With r²SCAN with hybrid band edges, we obtain for Al0.9La0.1O1.5/4H-SiC (remark: a learned potential made the glass; this method failed a lab check: barrier for electrons) a band offset CBM(Al0.9La0.1O1.5) − CBM(4H-SiC) of 1.269 eV.
With r²SCAN+rVV10 with HSE06 band edges, we obtain for an AlAs(110) [F-43m]/ScAlN2(110) [Pmc2_1] [wurtzite (10-10)] heterostructure a band offset VBM(AlAs) − VBM(ScAlN2) of 1.48 eV and a band offset CBM(AlAs) − CBM(ScAlN2) of -0.75 eV.